Computed values

compound & space group & case & method & remark & result \\
\hline
Li$_2$Mg$_5$S$_6$ & P4$_2$/nmc & partner: Ag(001) & r2SCAN+rVV10 & - & interfacial adhesion work W$_{adh}$ with Ag(001) at the r²SCAN+rVV10 level 0.78 J/m^2; wetting ratio with the silver (001) surface calculated using r2SCAN with the rVV10 van der Waals correction 0.31; γ$_{int}$ with Ag(001) (r²SCAN+rVV10) 1.24 J/m^2 \\
InO$_4$Sb & I4$_1$md & - & HSE06 & - & computed minimum vertical gap between the valence and conduction bands 2.21 eV; computed band gap in the presence of spin-orbit coupling 2.21 eV \\
Be(0001) in contact with wurtzite-type BeO(10$\bar{1}$0) & - & - & r2SCAN+rVV10 & - & interfacial spacing d 2.42 Å \\
BaSnO$_3$(110) on top of cubic CdS(110) & - & - & r2SCAN+rVV10 & - & work of separation per unit area 1.32 J/m^2; shortest interatomic distance across the interface 2.45 Å; interface dipole -0.577 eV \\
Y$_2$Ti$_2$O$_7$(100) on top of Lu$_2$O$_3$(100) & - & - & r2SCAN+rVV10 & - & work of separation per unit area 1.44 J/m^2; shortest interatomic distance across the interface 1.88 Å; interface dipole -0.0858 eV \\
Pt(001) in contact with K-ended cubic perovskite-type KMgF$_3$(001) & - & - & r2SCAN+rVV10 & - & interfacial spacing d 2.90 Å \\
Au(111) on top of InF$_3$(01$\bar{1}$2), coincidence cell 2 & - & - & r2SCAN+rVV10 & this method failed a lab check: work of separation & work of separation per unit area 0.645 J/m^2 \\
Be$_2$F$_{17}$H$_4$Li$_2$Lu$_3$NNa & R3 & - & r²SCAN & - & atomic volume 10.4 A^3/atom \\